Calculated properties

baddeleyite-type HfO2, S-S pair (S_O–S_O), charge -1, spin 1/2, on the O site with 3 Hf at a mean 2.08 Å and the O site with 3 Hf at a mean 2.08 Å, about C1 symmetry, nucleus: O with 4 Hf at 2.11 to 2.26 Å, 2.11 Å from the atom with the most spin by HSE → ¹⁷O HFC principal value Aii (lowest in magnitude) 1.44 MHz, oxygen-17 hyperfine interaction tensor eigenvalue with the middle absolute value 2.08 MHz, ¹⁷O HFC principal value Aii (greatest in magnitude) -18.3 MHz, A_iso^core(¹⁷O) 4.12 MHz